compound & case & functional & remark & result \\
\hline
Al vacancy close to the SiO2/Al0.25Ga0.75N interface for the two polar orientations of Al0.25Ga0.75N & 5.9 Å into the Al0.25Ga0.75N from interface 1, the metal face, (0001), of Al0.25Ga0.75N against SiO2, at a site bonded to 4 N, Fermi level at the VBM of Al0.25Ga0.75N, against fcc Al & HSE06 & one site in one model; not converged with the cell's size; an unsure charge correction; a hybrid's energy for a metal is a doubtful reference; not checked against measurements & formation energy (charge -2) 12.05 eV; formation energy (charge -3) 14.20 eV \\
interstitial O in non-crystalline Ga-Zn oxide of metal ratio Ga:Zn = 1:5 & at a site where it rests at charge 0 as a peroxide ion, with O bonded to Ga at 1.93 Å, Zn at 2.03 Å, Zn at 2.18 Å, and O bonded to Zn at 2.07 Å, Ga at 2.25 Å, Fermi level at the conduction band minimum, against ½O2 & HISS & a learned potential made the glass; not checked against measurements, and a related check on crystals missed; one site in one model; includes a lasting rearrangement of the glass & formation energy (charge -2) -2.37 eV \\
atomic O adsorbed on Si-terminated CoSi2(111) precovered with 9.9 N per nm² & 1.12 nm² cell & r2SCAN+rVV10//rev-vdW-DF2 & the same calculation in rev-vdW-DF2 missed its lab check on clean surfaces; the surface itself rearranges; an adsorbed state may be short-lived; may include a further rebuilding of the surface & formation energy (against H2O(g) and H2(g)) -1.51 eV; change in adsorption energy from the clean surface (positive if weaker) -1.38 eV \\
an N vacancy near the interface of Si3N4 on GaN(1-100) & 1.6 Å into the GaN from interface 2, at a site bonded to 4 Ga, Fermi level at the VBM of GaN, against N2 molecules & HSE06 & one site in one model; not checked against measurements & formation energy (charge +2) 0.06 eV; formation energy (charge +1) 0.76 eV; formation energy (charge 0) 3.66 eV; formation energy (charge -1) 6.59 eV; formation energy (charge -2) 10.71 eV \\
magnesium on the indium site near the interface of a-HfO2 on a-In3GaZn2O8 & 1.1 Å into the amorphous In3GaZn2O8 from interface 2, at a site bonded to 6 O, Fermi level at the VBM of amorphous In3GaZn2O8, against hcp Mg and tetragonal In & HSE06 & one site in one model; not converged with the cell's size; a hybrid's energy for a metal is a doubtful reference; not checked against measurements & formation energy (charge +1) -2.32 eV; formation energy (charge 0) -0.56 eV \\
atomic C adsorbed on Ru/Si-terminated CsCl-type RuSi(110) precovered with 12.3 Si per nm² & 0.97 nm² surface supercell & r2SCAN+rVV10//rev-vdW-DF2 & the same calculation in rev-vdW-DF2 missed its lab check on clean surfaces & formation energy (against CH4(g) and H2(g)) 2.05 eV; change in adsorption energy from the clean surface (positive if weaker) -0.25 eV \\
NH2NH on Mo(110) with 3.6 preadsorbed PF3 per nm² & 1.12 nm² surface supercell & rev-vdW-DF2 & this method missed its lab check on clean surfaces & formation energy (against NH3(g) and H2(g)) -0.77 eV; change in adsorption energy from the clean surface (positive if weaker) -0.39 eV \\
SiI3/NiSi(010) (Ni/Si-terminated, axis convention b < a < c) & - & r2SCAN+rVV10//rev-vdW-DF2 & the same calculation in rev-vdW-DF2 missed its lab check; an adsorbate has partly split; some starts fell apart, so it may be short-lived & formation energy (against HI(g), SiH4(g) and H2(g)) -4.20 eV \\
cyclo[CH2CH2CH2CHCH2CH2CHCH] adsorbed on the mixed Al/Cu termination of η2-CuAl(001), axes labelled b < c < a & - & RPBE//rev-vdW-DF2 & the same calculation in rev-vdW-DF2 missed its lab check & formation energy (against CH4(g) and H2(g)) 8.75 eV \\
extra H atom at an interstitial site near the amorphous HfO2/amorphous Al2O3 interface & distance to interface 1 = 5.8 Å, in a-HfO2, CN(O) = 1 at q = +1, CN(Hf) = 3 at q = -1, E_F - E_VBM(a-HfO2) = 0, μ referenced to H2 molecules & HSE06 & one site in one model; the H stays a proton, with its electrons on the stack's own atoms; not checked against measurements & formation energy (charge 0) 1.42 eV \\
interstitial O near the interface of SiO2 on 4H-SiC(1-100) & 0.0 Å into the 4H-SiC from interface 2, bonded to 1 C + 1 Si at charge +1, bonded to 2 Si at charge -2, Fermi level at the VBM of 4H-SiC, against O2 molecules & HSE06 & one site in one model; the defect moves or rebonds away from this site; not checked against measurements & formation energy (charge -2) 4.74 eV \\
F_O in amorphous In-Ga-Zn-O (In:Ga:Zn = 5:1:3) & host O site with Zn/In/Zn/In neighbours originally at 1.99/2.08/2.12/2.19 Å, E_F at CB minimum, w.r.t. ½F2 and ½O2 & DD-PBE0 & a learned potential made the glass; not checked against measurements; one site in one model; may include the glass's own relaxation & formation energy (charge +1) -0.90 eV \\
Al(CH3CH(CH2)CH3)(acac) adsorbed on Al-terminated NiAl(100) & acac: acetylacetonate & RPBE//rev-vdW-DF2 & the same calculation in rev-vdW-DF2 missed its lab check & formation energy (against Al(s), CH4(g), H2O(g) and H2(g)) 6.44 eV \\
interstitial-type H defect near the interface of a monoclinic ZrO2(001) layer on non-crystalline SiO2 & in a-SiO2, 1.5 Å from interface 1, bonded to 1 O when q = +1 and to 1 Si when q = -1, E_F − E_VBM(m-ZrO2) = 0, H2 molecular reference & HSE06 & one site in one model; includes a wider rearrangement of the stack; not converged with the cell's size; its depth differs with its charge; not checked against measurements & formation energy (charge +1) -4.09 eV \\
V_Si near the interface of ZrO2-capped SiO2 on Si(001) & upper Si(001)/SiO2 interface 1, 7.2 Å into the Si, site with 4 Si bonding partners, E_F at the VBM of Si, against Si & r²SCAN & one site in one model; not converged with the cell's size; not checked against measurements & formation energy (charge -2) 4.88 eV \\
Ti(CH3)Cl adsorbed on Al-terminated Al3Ti(110) precovered with 5.7 Al(CH3) per nm² & 1.4 nm² cell & RPBE//rev-vdW-DF2 & the same calculation in rev-vdW-DF2 missed its lab check on clean surfaces; the layer has a lower arrangement that the search missed; the search may have missed a lower arrangement of the layer & formation energy (against Ti(s), CH4(g), HCl(g) and H2(g)) -0.41 eV; change in adsorption energy from the clean surface (positive if weaker) 0.56 eV \\
S on Si's site near the interface of pseudomorphic Si0.75Ge0.25 on Si(001) & 2.1 Å into the Si0.75Ge0.25 from interface 1, at a site bonded to 4 Si, Fermi level at the VBM of Si0.75Ge0.25, against orthorhombic S8 and Si & HISS & one site in one model; not checked against measurements & formation energy (charge +2) 0.55 eV; formation energy (charge +1) 0.93 eV; formation energy (charge 0) 1.99 eV \\
extra O atom at an interstitial site near the amorphous SiO2/amorphous InGaZnO4 interface & 1.8 Å into the amorphous InGaZnO4 from interface 1, bonded to 1 In + 1 Si + 1 Zn at charge +2, bonded to 1 In + 1 Si + 1 Zn at charge -2, Fermi level at the VBM of amorphous InGaZnO4, against O2 molecules & HISS & one site in one model; the defect moves or rebonds away from this site; not converged with the cell's size; its depth differs with its charge; not checked against measurements & formation energy (charge +2) -2.65 eV \\
SiH2Cl on CH2CHCH2-covered, Si-terminated NiSi2(111) (CH2CHCH2 coverage 5.2 nm⁻²) & 1.15 nm² surface supercell & rev-vdW-DF2 & this method missed its lab check on clean surfaces; the surface itself rearranges; the layer has a lower arrangement that the search missed; the search may have missed a lower arrangement of the layer & formation energy (against SiH4(g), HCl(g) and H2(g)) -1.14 eV; change in adsorption energy from the clean surface (positive if weaker) 0.38 eV \\
O interstitial defect in amorphous In2O3 & site in which it sits as a peroxide ion with charge 0, the two O atoms having In neighbours at 2.15, 2.40 Å and at 2.20, 2.23, 2.26 Å respectively, Fermi level at E_CBM, μ_O = ½E_tot(O2) & HSE06 (relaxed in HSE06) & a learned potential made the glass; not checked against measurements, and a related check on crystals missed; one site in one model; a lower form of another sort isn't counted & formation energy (charge -1) 1.08 eV \\
extra H atom at an interstitial site near the amorphous ZrO2/amorphous Al2O3 interface & distance to interface 2 = 1.6 Å, in a-ZrO2, CN(O) = 1 at q = +1, CN(Zr) = 2 at q = -1, E_F - E_VBM(a-ZrO2) = 0, μ referenced to H2 molecules & HISS & one site in one model; the H stays a proton, with its electrons on the stack's own atoms; not checked against measurements & formation energy (charge 0) 1.92 eV \\
V_O near the amorphous-Al2O3/ZnO(11-20) interface & site with bonds to 3 Al in the amorphous Al2O3 layer, 3.5 Å from interface 2, E_F at the top of the ZnO valence band, with respect to O2 molecules & HISS & one site in one model; a nearby site is lower; a lower state of another sort isn't counted; not converged with the cell's size; a lower structure may be missing; not checked against measurements & formation energy (charge +2) -0.57 eV \\
Ti(CH3CH(CH3)O)3 adsorbed on Si/Ti-terminated C54-TiSi2(131) (axes a < b < c) & - & r2SCAN+rVV10//rev-vdW-DF2 & the same calculation in rev-vdW-DF2 missed its lab check & formation energy (against Ti(s), CH4(g), H2O(g) and H2(g)) -0.71 eV \\
SiH2CH3 on N(CH3)2-covered, Si-terminated NbSi2(10-12) (N(CH3)2 coverage 3.9 nm⁻²) & 1.53 nm² surface supercell & optB88-vdW//rev-vdW-DF2 & the same calculation in rev-vdW-DF2 missed its lab check on clean surfaces; the surface itself rearranges & formation energy (against CH4(g), SiH4(g) and H2(g)) -0.17 eV; change in adsorption energy from the clean surface (positive if weaker) 0.47 eV \\
Al(N(CH3)2) adsorbed on Al-terminated Ni2Al3(10-11) & - & optB88-vdW//rev-vdW-DF2 & the same calculation in rev-vdW-DF2 missed its lab check & formation energy (against Al(s), CH4(g), NH3(g) and H2(g)) 0.60 eV \\
CH2CHCH2 adsorbed on Si-terminated MnP-type RhSi(011) (axes b < a < c) precovered with 15.2 Si per nm² & 1.58 nm² cell & RPBE//rev-vdW-DF2 & the same calculation in rev-vdW-DF2 missed its lab check on clean surfaces & formation energy (against CH4(g) and H2(g)) 2.98 eV; change in adsorption energy from the clean surface (positive if weaker) -0.08 eV \\
Rh(PF3) adsorbed on the Al(CH3)-precovered (4.0 nm⁻²), Al/Rh-terminated RhAl(110) surface & 1.01 nm² surface supercell & optB88-vdW//rev-vdW-DF2 & the same calculation in rev-vdW-DF2 missed its lab check on clean surfaces & formation energy (against Rh(s), HF(g), PH3(g) and H2(g)) -3.65 eV; change in adsorption energy from the clean surface (positive if weaker) -1.26 eV \\
CCHCHCHCC adsorbed on the Ir(100) surface & - & optB88-vdW//rev-vdW-DF2 & the same calculation in rev-vdW-DF2 missed its lab check & formation energy (against CH4(g) and H2(g)) 5.80 eV \\
HCOO(ads) on Ru(0001) at a preadsorbed 1,5-COD coverage of 1.3 nm⁻² & 1.59 nm² cell, cod: 1,5-cyclooctadiene & r2SCAN+rVV10//rev-vdW-DF2 & the same calculation in rev-vdW-DF2 missed its lab check on clean surfaces & formation energy (against H2O(g), CH4(g) and H2(g)) 0.74 eV \\
extra O atom at an interstitial site near the amorphous HfO2/amorphous InGaZn4O7 interface & 0.1 Å into a-HfO2 from interface 2, q = +2: 1 O neighbors, q = -2: 2 Hf + 1 In neighbors, E_F = E_VBM(a-InGaZn4O7), O2 molecule reference & HISS & one site in one model; not checked against measurements & formation energy (charge +2) -2.68 eV; formation energy (charge +1) -1.40 eV; formation energy (charge 0) 0.63 eV \\
CHOH on rhodium(111) with a Me-amd precoverage of 2.5 per nm² & 1.57 nm² cell, Me-amd: N,N'-dimethylacetamidinate & rev-vdW-DF2 & this method missed its lab check on clean surfaces & formation energy (against CH4(g), H2O(g) and H2(g)) 1.11 eV \\
Ga_As centre near the interface of Al2O3-capped In0.5Ga0.5As(110) & 9.1 Å into the In0.5Ga0.5As from interface 2, the lower (110) face of In0.5Ga0.5As against Al2O3, at a site bonded to 2 Ga + 2 In, Fermi level at the VBM of In0.5Ga0.5As, against α-Ga and grey As & r²SCAN & one site in one model; not checked against measurements & formation energy (charge +1) 2.39 eV; formation energy (charge 0) 2.20 eV; formation energy (charge -1) 2.38 eV; formation energy (charge -2) 2.80 eV \\